Simulation summary

compound & system & functional & remark & core-level Al 2p3/2 binding energy (from the vacuum level of the adsorbate-free surface, calibrated to one measured line) [eV] \\
\hline
Al$_{2}$O$_{3}$ (amorphous, bare surface) & surface Al atom (bonded to 3 O, and to Cl of the adsorbate; 0.2 Å below the adsorbate-free surface's top heavy atom) beside intact adsorbed AlMe2Cl, surface coverage 0.90 nm⁻² & PBEsol ΔSCF on r²SCAN+rVV10 geometries & its lab check passed, but had no case like this; one small patch, and a learned potential made the glass; its calibration, in a metal, may not carry over; at best metastable, as a reacted form is lower & 79.82 \\